Q: What does r2SCAN on HSE06 geometries give for Ta at the Hf position neighboring Zr at the Hf position in o-hafnium dioxide (Pca2_1) (spin-1 center in the -1 charge state, symmetry close to C1) (remark: the electron may be partly the host's own)?
A: The total spin-up minus spin-down population of the Hf atoms is 0.18 electrons, the total spin-up minus spin-down population of the O atoms is 0.51 electrons, the total spin-up minus spin-down population of the Ta atoms is 1.24 electrons and the total spin-up minus spin-down population of the Zr atoms is 0.07 electrons.

Task: estimate the r2SCAN on HSE06 geometries result for Sc at the Hf position in HfZrO4 (hafnium zirconate) (Pc) (polar orthorhombic phase, alternating Hf/Zr (001) layers, charge state 0, S = 1/2, approximately C1 symmetry) (remark: a lower, rearranged state exists).
Answer: total spin-up minus spin-down population of the Hf atoms -0.01 electrons, total spin-up minus spin-down population of the O atoms 1.04 electrons, total spin-up minus spin-down population of the Sc atoms -0.01 electrons and total spin-up minus spin-down population of the Zr atoms -0.02 electrons

Task: estimate the hybrid DFT (HSE06) result for Hf at the In position neighboring Zn at the In position in bixbyite indium sesquioxide (+1 charge state, spin-1/2, at In sites with 6 and 6 O neighbors at average distances of 2.19 and 2.19 Å respectively, near-C1 symmetry) (remark: a lower, rearranged state exists).
Answer: total spin-up minus spin-down population of the Hf atoms 0.00 electrons, total spin-up minus spin-down population of the In atoms -0.03 electrons, total spin-up minus spin-down population of the O atoms 1.01 electrons and total spin-up minus spin-down population of the Zn atoms 0.01 electrons

Q: What does hybrid DFT (HSE06) give for Hf at the Si position neighboring Si on the N site in β-trisilicon tetranitride (P6_3/m) (q = -2, S = 1/2, 3-fold coordinated N site with a mean Si–N distance of 1.74 Å, approximate C1 symmetry)?
A: The total spin-up minus spin-down population of the Hf atoms is 0.17 electrons, the total spin-up minus spin-down population of the N atoms is 0.27 electrons and the total spin-up minus spin-down population of the Si atoms is 0.56 electrons.